DFT results

O$_2$ on bare low-quartz SiO$_2$(0001) with siloxane bridges, coverage 0.70 per nm², intact / r2SCAN+rVV10 / min. nonbonded d(O···O), adsorbate-surface: 3.11 Å / largest change in O-O bond length on adsorption: 0.000 Å